Calculated properties

Q: What does r2SCAN ΔSCF on r2SCAN+rVV10 geometries give for a surface Si atom (bonded to F and 2 Si, and to O of the adsorbate; 1.4 Å below the adsorbate-free surface's top heavy atom; Si-F 1.61 Å, Si-Si 2.36 Å, Si-adsorbate O 1.61 Å) beside reacted H2O2 (split into 2 × OH (on Si)) on Si(100)-(2×1), with one F on each dimer atom (coverage 0.85 per nm²) (remark: other products may be lower)?
A: The Si 2p3/2 XPS peak position on a binding-energy scale zeroed at the adsorbate-free surface's vacuum level and calibrated with one measured line is 107.32 eV, the Si 2p3/2 BE shift from the substrate signal is 1.78 eV, the Si 2p3/2 core-level shift excluding final-state screening, relative to the same line of the substrate is 0.85 eV and the screening component of the substrate-referenced silicon 2p3/2 binding-energy shift is 0.93 eV.